Calculated properties

At the LAK on r²SCAN geometries level, an H atom (neighbours Ga at 1.54 Å (which has 3 O); nearest O at 2.39 and 2.78 Å) at an O vacancy holding one H (charge -1; as H on metal; the missing O was bonded to 1 In and 2 Ga; nearest metals Ga at 1.5 Å, Zn at 1.6 Å, Zn at 2.3 Å, Ga at 2.5 Å and Ga at 3.0 Å) in amorphous form of InGaZnO$_4$ (remark: such values missed their lab check, which had only other elements; a learned potential made the glass; metals trap two of the electrons, and in HSE06 such forms are almost never as stable as charge +1) shows a quadrupolar coupling C_Q(²H) of 0.081 MHz and an EFG asymmetry parameter η of 0.09.